First-principles data

formula & system & functional & remark & substitution energy referenced to solid α-Sn and solid Ti [eV] \\
\hline
Sn_Ti defect 5.1 Å beneath the Si/Ti-terminated (210) surface of TiSi & setting with a > c > b & RPBE on rescaled rev-vdW-DF2 geometries & the same calculation in rev-vdW-DF2 missed its lab check on pure metals & 4.54 \\